Computed values

PET-MAD-S 1.6 (machine-learned potential) run on tetragonal Nb2TaAu2 (space group I4/mmm, tetragonal) (remark: without LO-TO splitting) finished: highest-frequency Γ mode without LO–TO splitting = 189 1/cm
rVV10 run on monoclinic MnGeSe4 (space group C2/m, monoclinic) (remark: without LO-TO splitting) finished: highest-frequency Γ mode without LO–TO splitting = 259 1/cm